Calculated properties

Within r²SCAN+rVV10 with PBEsol's Born charges and ε∞, rutile TiO$_{2}$ with 1 Ti replaced by B and 1 O by F in a supercell of 16 formula units (lowest-energy configuration found, relaxed to zero stress, space group P1, ideal rutile axes with a ≤ b, single domain at 0 K and constant strain) (remark: this method missed its lab check; the rutile cell can't hold a distortion that may lower it; the cell is polar, so this may be a frozen ferroelectric's response; undoped rutile TiO2 comes out much too soft) is found to have a smallest principal value of the zero-frequency dielectric tensor of 105, a second-largest eigenvalue of the total (electronic + ionic) dielectric tensor of 117 and a static relative permittivity ε$_{r}$ (maximum principal value) of 167.

Within PBEsol on r²SCAN geometries, the model's 2 Si atoms bonded to two O and two Pt in the amorphous SiO2 in a stack of SiO$_{2}$ (amorphous) between the (111) faces of two platinum electrodes (remark: atoms' shifts narrowly missed their lab check; one small model of the interface; the stack has a lower, rebuilt form; the shift's zero is unsure by a few tenths of an eV; the frozen core made Si's shifts 12% too large in test molecules) is found to have an average initial-state Si 2p core-level shift relative to the mean line in amorphous SiO$_{2}$ 3 to 5.5 Å from the metal of 0.00 eV, a minimum initial-state Si 2p core-level shift relative to the mean line in amorphous SiO$_{2}$ 3 to 5.5 Å from the metal of -0.02 eV and a maximum initial-state Si 2p binding energy minus the mean value in the amorphous SiO$_{2}$ layer 3–5.5 Å from the metal of 0.02 eV.

An In atom (bonded to 6 O; 3.60 Å from the defect) at an O vacancy holding one H (charge -1; as H on metal; the missing O was bonded to 1 In and 2 Ga; nearest metals In at 1.7 Å, Ga at 1.9 Å, Ga at 2.4 Å, In at 3.2 Å and Ga at 3.4 Å) in amorphous indium gallium oxide with an atomic In:Ga ratio of 2:1 was studied in LAK on r²SCAN geometries (remark: such values missed their lab check, which had only other elements; a learned potential made the glass; it may ionize in a larger cell; metals trap two of the electrons, and in HSE06 such forms are almost never as stable as charge +1), where its quadrupole coupling constant C_Q of ¹¹⁵In equals 318 MHz.

orthorhombic HfO$_{2}$ (space group Pbca, antipolar) (lattice-matched to the polar phase's (101) plane under +3% biaxial strain, in its own preferred orientation by energy) was studied in r²SCAN+rVV10, where its mean Bader net atomic charge on hafnium equals 2.73 e and its mean Bader net atomic charge on oxygen equals -1.37 e.

Within G0W0 from r²SCAN + r²SCAN+rVV10 relaxation energies, Zr on Al's site in GaAlSb2 (space group P-4m2) (an ordered alloy) (remark: spin-orbit coupling matters here, and is left out; less sure for a partly filled d or f shell; not converged with the cell's size; not checked against measurements) is found to have a charge-state transition level (0/+) referenced to the VBM of 0.82 eV.

dissociation of adsorbed cyclo[C(CH$_{2}$CH)CHCHCHCH] into cyclo[C(CH$_{2}$C)CHCHCHCH]* and H* on Ir(100) was studied in RPBE//rev-vdW-DF2, where its activation barrier relative to the adsorbed reactant equals 0.71 eV.

an O vacancy near the interface of HfO2/SiO2 on Si(001) (1.7 Å into the amorphous SiO2 from interface 3, the second interface of SiO2 with HfO2, at a site bonded to 2 Si) was studied in r2SCAN (remark: one site in one model; not converged with the cell's size; the same calculation in HSE06 missed its lab check), where its defect effective U parameter centered on charge state +1 equals -1.85 eV.

The nearest metal to an H on metal at an O vacancy holding one H (charge +1) in amorphous 5:1:6 indium-gallium-zinc oxide was studied in r²SCAN ΔSCF (remark: not checked against measurements; a learned potential made the glass; without the cell's charged background, about 0.2 eV higher per unit of positive charge; some sites include a lasting rearrangement of the glass), where its avg. ΔBE(In 3d) (7 In sites, vs. mean In BE of the defect-free film) equals 0.17 eV, its lowest shift in In 3d core-electron binding energy (ΔCEBE) among 7 indium sites, measured from the indium mean in the defect-free film equals -0.01 eV, its highest indium 3d binding-energy shift among the 7 sites occupied by indium, with that element's mean in the defect-free film taken as zero equals 0.33 eV, its avg. ΔBE(Zn 2p) (8 Zn sites, vs. mean Zn BE of the defect-free film) equals 0.27 eV, its lowest shift in Zn 2p core-electron binding energy (ΔCEBE) among 8 zinc sites, measured from the zinc mean in the defect-free film equals 0.07 eV and its highest zinc 2p binding-energy shift among the 8 sites occupied by zinc, with that element's mean in the defect-free film taken as zero equals 0.45 eV.

CF$_{3}$CCHC(CF$_{3}$)O* → CF$_{3}$CCHC(CF$_{2}$)O* + F* on θ-CuAl$_{2}$(101) (Al/Cu-terminated) was studied in harmonic transition-state theory on RPBE//rev-vdW-DF2, where its log10 k$_{fwd}$ (s⁻¹) at 200 °C equals 9.7, its log10 k$_{fwd}$ (s⁻¹) at 300 °C equals 10.2, its log10 k$_{fwd}$ (s⁻¹) at 400 °C equals 10.6 and its log10 of the reverse rate coefficient in s⁻¹ per surface site at 300 °C, for unit coverages of the reacting species equals 1.4.

Within HSE06, titanium at the silicon position next to fluorine at an interstitial site in 4H-silicon carbide (space group #186) (4H polytype, charge 0, spin 1/2, on the quasi-cubic site of Si, about Cs symmetry, nucleus: Ti with 1 F at 1.87 Å, 4 C at 1.99 to 2.20 Å and 3 Si at 2.53 to 2.58 Å, part of the defect and with the most spin) (remark: transition-metal guests' couplings missed their lab check; this charge is never the stable one; much of the isotropic part may be the PAW potential's error; the orbital term is left out, and may be large) is found to have a principal value of A(⁴⁷Ti) with the smallest magnitude of 12.9 MHz, a principal titanium-47 hyperfine parameter of intermediate magnitude of 23.3 MHz, a ⁴⁷Ti principal hyperfine coupling constant (largest in magnitude) of 51.9 MHz and a core spin-polarisation contribution to the ⁴⁷Ti Fermi contact term of 39.5 MHz.

Within r²SCAN ΔSCF on r²SCAN+rVV10 geometries, a surface Zn atom (bonded to 4 O; 1.3 Å below the adsorbate-free surface's top heavy atom) beside intact adsorbed HCOOH on hydroxylated wurtzite ZnO(0001) surface with 5.6 OH per nm² in bridge sites (areal coverage of 0.92 per square nanometer) (remark: the slab has an unscreened polarization field; the slab's own field lowers the top's lines by roughly 0.2 eV against the substrate's; its calibration, in a metal, may not carry over; at best metastable, as a reacted form is lower; a bond of the surface opens) is found to have a BE(Zn 2p3/2) relative to E$_{vac}$ of the surface prior to adsorption (single-line experimental calibration) of 1024.78 eV.

Within optB86b-vdW, a 5-layer MoSe$_{2}$ stack with AbA CaC AbA BcB CaC stacking (atomic planes listed from the bottom, A/B/C for anions and a/b/c for cations) (remark: not checked against measurements) is found to have a calculated band gap of 0.91 eV.

Within r²SCAN+rVV10, the (V_O + H) complex near the interface of an amorphous Al$_{2}$O$_{3}$ layer on SnO(001) (z = 2.7 Å into SnO, with z = 0 at interface 1) (remark: one site in one model; includes a wider rearrangement of the stack; an unsure charge correction; the passivant doesn't stay bonded at the defect; not checked against measurements) is found to have a H binding energy at fixed charge state q = +1 (free-atom reference, positive = bound) of 2.44 eV.

the cleavage of adsorbed C$_{2}$H$_{2}$ into 2 surface-bound CH fragments on the Si-terminated (210) facet of HfSi (unit cell with b < c < a) was studied in optB88-vdW//rev-vdW-DF2 (remark: not checked against measurements), where its ΔE of reaction with adsorbates at infinite separation equals -0.06 eV.

Within r²SCAN ΔSCF on r²SCAN+rVV10 geometries, a surface O atom (bonded to H and Si, and to Al of the adsorbate; 0.2 Å above the adsorbate-free surface's top heavy atom) beside intact adsorbed Al(tBu)3 on α-cristobalite SiO2(101) with 4.9 single silanols per nm² (coverage 0.61 per nm²) (remark: its lab check passed, but had no case like this) is found to have a BE(O 1s) relative to E$_{vac}$ of the surface prior to adsorption (single-line experimental calibration) of 539.29 eV, an oxygen 1s core-electron binding energy shift (ΔCEBE) from the same level in the substrate of 1.32 eV, an initial-state O 1s chemical shift referenced to the substrate signal of 1.27 eV and a final-state term of ΔE$_{B}$(O 1s) relative to the substrate peak of 0.05 eV.

An In atom (bonded to 5 O; 3.99 Å from the defect) (the higher in coupling of 2 such) at an O vacancy with one H 2.2 Å away (charge -1; as H on metal; the missing O was bonded to 1 In, 1 Ga and 2 Zn; the metals nearest to the vacant site are Zn at 1.4 Å, Ga at 1.5 Å, Zn at 2.0 Å, In at 2.4 Å and Zn at 3.4 Å) in amorphous 4:2:3 indium-gallium-zinc oxide was studied in LAK on r²SCAN geometries (remark: such values missed their lab check, which had only other elements; a learned potential made the glass; it may ionize in a larger cell; metals trap two of the electrons, and in HSE06 such forms are almost never as stable as charge +1), where its quadrupole coupling constant C_Q of ¹¹⁵In equals 264 MHz.

Within r²SCAN+rVV10//rev-vdW-DF2, H loss from adsorbed AlH(CH$_{3}$)$_{2}$ to give Al(CH$_{3}$)$_{2}$* and H* on the Al/Ir termination of IrAl(110) after preadsorption of 7.8 CH$_{3}$/nm² (A = 1.02 nm²) (remark: the same calculation in rev-vdW-DF2 missed its lab check on clean surfaces' barriers; an adsorbed state may be short-lived; the surface itself rearranges; the layer rearranges into a higher form than its reference, and a lower one may exist) is found to have an activation barrier relative to the adsorbed reactant of 0.48 eV and an E$_{TS}$ − E(separately adsorbed products) of 1.44 eV.

Within rev-vdW-DF2, adsorbed CO on the (100) surface of rhodium (A = 1.16 nm²) is found to have a mean adsorption energy (per adsorbate, negative for favorable adsorption) at a surface density of 12.0 nm⁻² of -1.91 eV and a mean adsorption energy (per adsorbate, negative for favorable adsorption) at a surface density of 13.8 nm⁻² of -1.80 eV.

Within rev-vdW-DF2, the OH* to H* + O* step over Si-terminated tetragonal MoSi$_{2}$(112) pre-covered by O at 7.3 per nm² (A = 1.24 nm²) (remark: not checked against measurements; the surface itself rearranges; the layer rearranges into a lower form than its reference; the layer has a lower arrangement that the search missed; may include a further rebuilding of the surface; the products may have a lower form, or attract) is found to have a ΔE of reaction with adsorbates at infinite separation of -0.55 eV.

Within transition-state theory on RPBE//r²SCAN+rVV10, the etch step *TiF2 + *F → TiF3(g) (the Ti is an adatom, and takes F from the terrace) on Ti(0001) with a terrace F density of 7.6 per nm² (cell area 1.19 nm²) (remark: not checked against measurements; a higher saddle may lie on the way; its electronic state is in doubt; r2SCAN+rVV10's magnetism here may be an artefact; the products lie above the transition state) is found to have a log10 of the barrier-crossing rate constant in s⁻¹ at 25 °C of 1.1, a log10 of the barrier-crossing rate constant in s⁻¹ at 250 °C of 6.4 and a log10 of the barrier-crossing rate constant in s⁻¹ at 600 °C of 9.2.

CoAl (space group Pm-3m) (in biaxial tension in (111), equal strains in the plane, free along its normal) was studied in r2SCAN (remark: run without spin, though a magnetic state lies lower at the highest stress), where its perpendicular strain ε$_{⊥}$ at an in-plane biaxial strain of 0.8% equals -0.3 %, its perpendicular strain ε$_{⊥}$ at an in-plane biaxial strain of 2% equals -0.8 %, its perpendicular strain ε$_{⊥}$ at an in-plane biaxial strain of 4% equals -1.4 %, its perpendicular strain ε$_{⊥}$ at an in-plane biaxial strain of 6% equals -1.9 %, its perpendicular strain ε$_{⊥}$ at an in-plane biaxial strain of 8% equals -2.4 % and its perpendicular strain ε$_{⊥}$ at an in-plane biaxial strain of 10% equals -2.7 %.

Manganese at the nitrogen position in Ti$_{2}$AlN (titanium aluminum nitride) (space group #194) was studied in optB86b-vdW on r²SCAN geometries (remark: not checked against measurements), where its E$_{sol}$(Mn) vs. bulk Mn and N$_{2}$ equals 7.82 eV.

Within HSE06 ΔSCF, a Si atom (bonded to 1 F at 1.61 Å and 3 Si at 2.36 to 2.44 Å; bonded to the added F; 1.1 Å into the Si from the interface) at a Si dangling bond (backed by three Si) with added F (charge 0; 0.3 Å into the Si from the interface) in a stack of Si(001)–Si$_{2}$N$_{2}$O interface (remark: atoms' shifts narrowly missed their lab check; one small model of the interface; the frozen core made Si's shifts 12% too large in test molecules) is found to have a silicon 2p core-electron binding energy relative to its average inside the Si with the defect absent of 1.24 eV.

The etch step (*Si)GeF3 + HF(g) → *SiH + GeF4(g) (HF breaking the last Ge-Si back bond; once the site has reacted with 2 F2) on Si0.5Ge0.5(100)-(2×1), with one F on each dimer atom (at the Ge that starts bonded to F at 1.70, F at 1.76, F at 1.76, F at 2.27 and Si at 2.37 Å, whose 2.37 Å bond breaks, 1.22 nm² cell) was studied in r²SCAN+rVV10 (remark: may include the relief of strain in an etched pit; one random arrangement of the alloy; other bonds change too), where its interatomic distance between the newly bonded Si and H atoms in the product equals 1.48 Å.